Computed values

Formula & Space group & System & Theory & Remark & Defect formation energy with EF halfway between the VBM and CBM [eV] \\
\hline
marcasite FeS2 & Pnnm & F on S's site, in the growth that favours it most & r2SCAN with HSE06 band edges & - & 2.03 \\
Ba2BiO4 & P1 & interstitial H, in the growth that favours it most & r2SCAN with HSE06 band edges & further charges may be stable & 0.83 \\
triclinic CaGe2O5 & - & Tb atom occupying a Ca lattice site, defect formation energy minimized over growth conditions & r2SCAN with HSE06 band edges & - & -0.62 \\
Bi2ZnZrO6 & R3, no. 146 & F atom occupying an O lattice site, 9b (0.1 0.73 0.28), allowed μi giving the lowest defect E_form & r2SCAN with HSE06 band edges & further charges may be stable & 0.01 \\
Sr5Ge2N6 & C2/c, no. 15 & Sb atom occupying a Ge lattice site, μi fixed by the host's decomposition phases & r2SCAN with HSE06 band edges & further charges may be stable & 3.05 \\
Sc2GeSe4 & Fd-3m & Sc on Ge's site, in the growth that favours it most & r2SCAN+rVV10 with HSE06 band edges & - & 0.93 \\
InGeTe3 & R-3, no. 148 & O atom occupying a Te lattice site, defect formation energy minimized over growth conditions & r2SCAN+rVV10 with HSE06 band edges & - & 1.56 \\
Ba2MgB6O12 & R-3 & Ba vacancy, in the growth that favours it most & r2SCAN with HSE06 band edges & - & 1.38 \\
BaAgSeF & P4/nmm, no. 129 & Ag-on-Ba antisite defect, defect formation energy minimized over growth conditions & r2SCAN with HSE06 band edges & - & 0.71 \\
ordered Hf0.5Ti0.5O2 & I4_1/a, no. 88 & O vacancy defect, defect formation energy minimized over growth conditions & r2SCAN with HSE06 band edges & further charges may be stable & -0.72 \\
cristobalite-type BPO4 & I-4 & Al on B's site, in the growth that favours it most & r2SCAN with HSE06 band edges & - & 0.59 \\
inverse spinel Zn2SnO4 & Imma, no. 74 & Al atom occupying a Zn lattice site, Wyckoff 4c, x = 0.25, y = 0.25, z = 0.25, in the chemical potential limit that most favors the defect & r2SCAN with HSE06 band edges & further charges may be stable & -0.91 \\